Task: estimate the r²SCAN + SOC result for KLi2I3 in P-4m2.
Answer: valence spin splitting 8 meV, valence spin splitting coefficient α 0.19 eV Å and conduction spin splitting 0.00 meV

Task: estimate the HSE06 hybrid DFT result for K<sub>2</sub>MoOCl<sub>5</sub> in Pnma.
Answer: computed band gap 3.08 eV

Q: What does r2SCAN meta-GGA give for Y<sub>2</sub>Si<sub>3</sub> in Imm2?
A: The energy of formation is -0.67 eV per atom.

Q: What does r²SCAN+rVV10 give for Na<sub>2</sub>Sn<sub>3</sub>Te<sub>6</sub> in C2/m?
A: The band centre from the Fermi level (filled shells, Te 5p) is -2.41 eV.